DFT results

formula, space group, case, functional, remark, result
amorphous InGaZnO4, -, "Ga atom (neighbours O at 1.87, 1.88, 2.02, 2.03 and 2.09 Å; nearest metal In at 3.03 Å; 2.71 Å from the defect) at interstitial H (charge +1; as a hydroxyl; nearest metals In at 2.5 Å, In at 2.7 Å, In at 2.7 Å, Ga at 2.7 Å and Ga at 2.8 Å)", LAK ΔSCF on r²SCAN geometries, "not checked against measurements; a learned potential made the glass; without the cell's charged background, about 0.2 eV higher per unit of positive charge", core-level Ga 2p binding-energy shift (relative to its element's mean in the defect-free film) 0.52 eV
Al₂O₃ on In₀.₅Ga₀.₅As(001) (As-term.), -, Al atom (bonded to 3 O at 1.78 to 1.91 Å and 1 As at 2.34 Å; 0.6 Å into the amorphous Al2O3 from the interface) in a stack, HSE06 ΔSCF, atoms' shifts narrowly missed their lab check; one small model of the interface; the alloy is an ordered stand-in; the frozen core made Al's shifts 12% off in test molecules, core-level Al 2p binding-energy shift (relative to the mean line inside the amorphous Al2O3) -0.98 eV
m-hafnium dioxide, -, "N in an interstitial position (Nᵢ), total magnetic moment 1 μB for q = 0 and 0 μB for q = -1", HSE06 + one-dimensional multiphonon theory, "such values missed their lab check badly, and real capture can be far faster", direct multiphonon capture cross-section at 300 K (electron capture at charge 0) 4.2e-19 cm²; direct multiphonon capture cross-section at 150 K (electron capture at charge 0) 6.5e-20 cm²; direct multiphonon capture cross-section at 450 K (electron capture at charge 0) 2.2e-18 cm²; direct multiphonon capture coefficient at 300 K (electron capture at charge 0) 3.9e-12 cm³/s; activation energy of the capture cross-section near 300 K (electron capture at charge 0) 0.10 eV
a-InGaZnO (In:Ga:Zn = 1:1:2), -, "O atom (bonded to 3 In and 1 Zn; 2.87 Å from the defect) at an O vacancy holding one H (charge -1; as H on metal; the missing O was bonded to 3 In and 1 Zn; nearest metals Zn at 1.9 Å, In at 2.2 Å, In at 2.6 Å, In at 3.1 Å and Zn at 3.7 Å)", DFT (r2SCAN), "not checked against measurements; a learned potential made the glass; metals trap two of the electrons, and in HSE06 such forms are almost never as stable as charge +1; includes a lasting rearrangement of the glass; without the cell's charged background, about 0.2 eV higher per unit of positive charge; with the core hole its sign may differ", initial-state O 1s binding-energy shift (relative to its element's mean in the defect-free film) 0.56 eV; initial-state O 1s binding-energy shift (relative to the same atom without the defect) 0.23 eV
AlH₂ adsorbed on the Pt (111) facet, -, -, r²SCAN+rVV10//rev-vdW-DF2, the same calculation in rev-vdW-DF2 missed its lab check; a bond is so stretched that an adsorbate may be little more than its pieces, formation energy (against Al(s) and H2(g)) -2.34 eV
cubic Ir-Al compound IrAl, Pm3̄m, "free-standing [110] nanowire (d = 0.8 nm), 16-atom Al₈Ir₈ repeat unit, axial transport at 300 K, atomic-sphere projection", DFT (r2SCAN), -, share of the ballistic conductance (on the undercoordinated atoms) 99.0 %
am-In₂O₃, -, "In atom (bonded to 5 O; to 6 O without the defect; 2.54 Å from the defect) at an O vacancy (charge 0; the missing O was bonded to 4 In; nearest metals In at 1.6 Å, In at 1.8 Å, In at 2.2 Å, In at 2.5 Å and In at 3.6 Å)", HSE06 on r²SCAN geometries, "such values missed their lab check, which had only other elements; a learned potential made the glass", quadrupole coupling C_Q of ¹¹⁵In 248 MHz
gas-phase reaction SiMe3(NHSiMe3) + HF → SiMe2F(NHSiMe3) + CH4, -, -, CCSD(T)//PBE0-D3(BJ), not checked against measurements; the barrier from the reactants' complex may be much higher, "activation enthalpy at 298 K (one step, from separated reactants) 133.3 kJ/mol"
"aqueous cleavage of the Ge-Si bond of GeH-Si at a corner of a ten-atom cage cut from silicon and capped with H, as on a (111) face, with Si elsewhere (a cluster model of SiGe) by OH⁻", -, "direct reaction in 1 M etchant without forming an adduct, 3 extra explicit solvent waters", ωB97M-V/C-PCM//B3LYP-D4, this method missed its lab check, "Gibbs energy of the reactant complex relative to the separated reactants (25 °C) 40.6 kJ/mol; Gibbs energy of the intermediate relative to the separated reactants (with the bond broken and a new group on the center, 25 °C) 99.6 kJ/mol; Gibbs energy of the second transition state relative to the separated reactants (H transfer, 25 °C) 123.8 kJ/mol; Gibbs energy of the product complex relative to the separated reactants (25 °C) 50.9 kJ/mol"
amorphous Al₂O₃ surface bearing 7.2 OH groups per nm², -, "reaction HfCl4 → HfCl3* + Cl*, lateral cell area: 1.11 nm²", r²SCAN+rVV10, this method missed its lab check on barriers; one patch of a glass that a learned potential made; other bonds change too; the slab has a lower form, transition-state energy (relative to the separated reactants) -2.42 eV
amorphous In-Ga oxide (In:Ga = 1:5), -, "Ga atom (bonded to 5 O and 1 H; to 5 O without the defect; 2.03 Å from the defect) at interstitial H (charge -1; as H on metal; nearest metals Ga at 1.6 Å, Ga at 2.0 Å, Ga at 2.4 Å, In at 3.1 Å and Ga at 3.2 Å)", HSE06 on r²SCAN geometries, "such values missed their lab check; a learned potential made the glass; usually not the lowest form at this charge; the sign means little, as η is near 1", quadrupole coupling C_Q of ⁷¹Ga 13.0 MHz
CaF2-type nickel disilicide, -, missing Ni atom (VNi), DFT-PBEsol, not checked against measurements, isotropic principal value of the elastic dipole (positive if it expands the crystal) -5.9 eV
amorphous Si3N4 with 4.3 NH2 and 4.3 NH per nm², -, "reaction Mo(PhEt)2 → Mo(PhEt)* + PhEt (Mo(PhEt)2 = bis(ethylbenzene)molybdenum), 1.16 nm² cell, gas at 10 Pa", transition-state theory on HSE06-D3(BJ)//r²SCAN+rVV10, "r2SCAN+rVV10 missed its lab check on sticking probabilities; a lower path may exist; an upper limit; crowded by its periodic images; from a constrained structure, not a true saddle; its edge-sharing tetrahedra may be unusually reactive; one patch of a glass that a learned potential made; the slab has a lower form; with estimated vibrations", Arrhenius activation energy of the reaction from the adsorbed state (250 °C) 1.91 eV; log10 of the rate constant of the reaction from the adsorbed state in s⁻¹ (250 °C) -7.4
hexagonal WC (tungsten monocarbide), P6̄m2, "substrate-free layer, 1.77 nm thick, parallel to the (101̄0) plane, 14-atomic-layer slab, asymmetrically terminated, topmost layer C", DFT (r2SCAN), "magnetic here, unlike the bulk, perhaps spuriously; functionals differ widely on its moments; another spin state competes", density of states at the Fermi level 0.258 states/(eV atom)
reaction dmap* → CH3N(CH2)CH2CH(CH3)O* + H* on Ni(111), -, dmap: 1-dimethylamino-2-propoxide, rev-vdW-DF2, not checked against measurements, reaction energy (each species adsorbed separately) 0.04 eV
amorphous Ta₂O₅ surface bearing 4.7 OH groups per nm², -, "reaction MoCl5 → MoCl4* + Cl* at a full inhibitor layer of ethanol (bound by EtOH + OH* → C2H5O* + H2O; 4.7 per nm²), less one molecule per cell,, lateral cell area: 1.27 nm²", rev-vdW-DF2//r²SCAN+rVV10, "not checked against measurements; from a constrained structure, not a true saddle; one patch of a glass that a learned potential made; the slab has a lower form", transition-state energy (relative to the separated reactants) 0.21 eV; activation barrier (from the adsorbed state) 1.16 eV
an isolated pair of neutral Ru and Pb atoms, -, "lowest electronic state found, spin-unrestricted", scalar-relativistic LDA, unlike r2SCAN's, net number of unpaired spins (0.5 Å apart) 2; net number of unpaired spins (1 Å apart) 0.00; net number of unpaired spins (1.2 Å apart) 0.00
cyclo[CH₂CHCHCHCHCH]* → C₆H₆* + H* on Ir(211), -, -, optB88-vdW//rev-vdW-DF2, the same calculation in rev-vdW-DF2 missed its lab check, activation barrier from the adsorbed reactant 0.69 eV
zinc-blende InP, F-43m, "Ge on In's site, with the pure elements as reservoirs", rev-vdW-DF2 with HSE06 band edges, not checked against measurements, formation energy with Fermi level in mid gap 0.47 eV; most stable charge with Fermi level in mid gap 1 e
hexagonal Sc-Ag-Sn compound ScAgSn, P6̄2m, r²SCAN geometry, LAK + Boltzmann transport with a constant mean free path, the same calculation in r2SCAN missed its lab check; so anisotropic that a polycrystal's value can lie far from the mean, ordinary weak-field Hall coefficient at 295 K (negative if electron-like) (field along a) -17.5 ×10⁻¹⁰ m³/C; ordinary weak-field Hall coefficient at 295 K (negative if electron-like) (field along c) 47.3 ×10⁻¹⁰ m³/C; ordinary weak-field Hall coefficient at 295 K (negative if electron-like) (averaged over directions) 4.11 ×10⁻¹⁰ m³/C
2H-phase MoTe₂ (P63/mmc) with 4.17% Re-for-Mo substitution (dopant concentration 5.4×10²⁰ cm⁻³), -, "bulk layered crystal, periodic array of neutral dopants, at the undoped r2SCAN+rVV10 lattice, site symmetry mm2, no spin-orbit coupling", TASK on r²SCAN+rVV10 geometries, "not checked against measurements; another form is close in energy, and other methods may prefer it", shift of the valence band edge on doping (aligned at the host's cores) -0.024 eV; spectral weight kept by the valence band edge 97 %; share of the valence band edge on Re 3.9 %; spin splitting of the valence band edge (minority minus majority) 0.036 eV; shift of the conduction band edge on doping (aligned at the host's cores) -0.028 eV; spectral weight kept by the conduction band edge 82 %
TS3 structure on the aqueous-phase pathway for Si–Ge scission of SiF₃-GeH₃ (a molecular model of SiGe) by the HF₂⁻ anion, -, "3 further explicit waters, etchant at 1 mol/L, associative path; at this point: Si-Ge breaks", B3LYP-D4/C-PCM, -, Si-Ge distance (bond to the leaving group) 3.385 Å; magnitude of the imaginary frequency 66 cm-1
the transition state of the gas-phase ligand exchange TaF5 + SiCl4 → TaClF4 + SiCl3F, -, singlet path, ωB97X-D3(BJ), -, Ta-F distance (breaking bond) 2.11 Å; Ta-F Mayer bond order (breaking bond) 0.41; Si-Cl distance (breaking bond) 2.38 Å; Si-Cl Mayer bond order (breaking bond) 0.61; Ta-Cl distance (forming bond) 2.48 Å; Ta-Cl Mayer bond order (forming bond) 0.63
the aqueous cleavage of the Si-N bond of Si(OH)3-NH2 (a cluster model of silicon nitride) by water, -, "2 further explicit waters, in pure water, associative path", r²SCAN-D4/SMD//B3LYP-D4, this method missed its lab check, "Gibbs energy of the reactant complex relative to the separated reactants (25 °C) -0.2 kJ/mol; Gibbs energy of the first transition state relative to the separated reactants (Si-O forms and 2 H transfers, 25 °C) 38.0 kJ/mol; Gibbs energy of the intermediate relative to the separated reactants (adduct, 25 °C) -15.7 kJ/mol; Gibbs energy of the second transition state relative to the separated reactants (Si-N breaks, 25 °C) -2.6 kJ/mol; Gibbs energy of the product complex relative to the separated reactants (25 °C) -49.4 kJ/mol"
a-InGaZnO (In:Ga:Zn = 3:1:2), -, "O atom (bonded to 2 In and 1 Ga; 3.60 Å from the defect) at interstitial H (charge +1; as a hydroxyl; nearest metals Ga at 2.4 Å, In at 2.6 Å, In at 2.6 Å, Zn at 2.7 Å and In at 2.8 Å)", DFT (r2SCAN), "not checked against measurements; a learned potential made the glass; without the cell's charged background, about 0.2 eV higher per unit of positive charge; with the core hole its sign may differ", initial-state O 1s binding-energy shift (relative to its element's mean in the defect-free film) 0.32 eV; initial-state O 1s binding-energy shift (relative to the same atom without the defect) 0.04 eV
gaseous CdH, -, name: cadmium monohydride, r²SCAN-D4//ωB97X-D3(BJ), not checked against measurements, vertical ionization energy 7.76 eV; adiabatic ionization energy 7.73 eV; vertical electron affinity 0.78 eV; adiabatic electron affinity 0.90 eV; anion vertical detachment energy 0.98 eV
gaseous GaF(OH), -, name: fluoro(hydroxo)gallium, binary-encounter-Bethe (BEB) theory on Hartree-Fock orbitals with an ωB97M-V threshold, not checked against measurements, peak total electron-impact ionization cross section 5.42 Å²; electron energy at the peak of the ionization cross section 102 eV
amorphous InZnO_x (In/Zn = 1/1), -, "In atom (bonded to 6 O at 2.12 to 2.55 Å), melt-quench model no. 4, without defects", HSE06 on r²SCAN geometries, "such values missed their lab check, which had only other elements; a learned potential made the glass", quadrupole coupling C_Q of ¹¹⁵In -174 MHz
the gas-phase ion-pair formation e⁻ + InMe2(iBu) → InMe(iBu)⁺ + CH3⁻ + e⁻, -, -, B2GP-PLYP-D3(BJ)//ωB97X-D3(BJ), not checked against measurements, thermochemical threshold energy at 0 K 8.19 eV
"O-deficient site (V_O) with 2 H added, close to the a-SiO₂/a-InGaZnO₄ interface", -, "within non-crystalline SiO₂, 5.6 Å from interface no. 1", DFT (r2SCAN), one site in one model; the passivant doesn't stay bonded at the defect; includes a wider rearrangement of the stack; an unsure charge correction; not checked against measurements, passivation reaction energy (negative if exothermic) exchanging atoms with H2 molecules (Fermi level at mid-gap of amorphous InGaZnO4) -2.68 eV
YNiGa, Pnma, axes b < a < c, DFT (r2SCAN), -, lattice constant a 6.901 Å; lattice constant b 4.292 Å; lattice constant c 7.221 Å
anatase TiO2 with 1 Mg for Ti and 1 interstitial Mg in 8 formula units, -, "lowest arrangement found, stress-free, space group P1, the ideal anatase cell's axes a ≤ b, single domain at 0 K and fixed strain", DFT-PBEsol, "the same calculation in r2SCAN+rVV10 missed its lab check; the cell is polar, so this may be a frozen ferroelectric's response", mean static permittivity 41.5; static permittivity along a 47.0; static permittivity along b 45.9; static permittivity along c 31.4